Simulation summary

According to r2SCAN+rVV10, ZrO2 (polar orthorhombic Pca2₁) doped with Dy on 6.25% of the cation sublattice and charge-balanced by vacancies on 1.56% of O sites (σ = 0, Zr30Dy2O63 SQS (one configuration), homogeneous P reversal through P4_2/nmc) (remark: not checked against measurements) has a switching barrier of 31.6 meV per formula unit, an energy of the reversed state relative to the start, with the dopants left in place of 15.6 meV per formula unit and a spontaneous polarization (half the charge switched along c) of 48.0 μC/cm².